r2SCAN+U gives Co₃Mn₃O₁₆Ti₂ [Cm, No. 8] a B/G of 1.90, a longitudinal acoustic velocity of 7.43 km s⁻¹, a shear-wave speed c_s of 4.13 km s⁻¹, a Debye sound velocity v_D of 4.60 km s⁻¹, a T_Debye of 632 K and a minimum lattice thermal conductivity of 1.9 W/(m K).
r2SCAN+rVV10 predicts that Sb₂Y₆Zn [P-62m, No. 189] (remark: metallic, and in good metals electrons carry most of the heat) has a B/G of 1.66, a longitudinal acoustic velocity of 4.50 km s⁻¹, a shear-wave speed c_s of 2.60 km s⁻¹, a Debye sound velocity v_D of 2.89 km s⁻¹, a T_Debye of 284 K and a minimum lattice thermal conductivity of 0.59 W/(m K).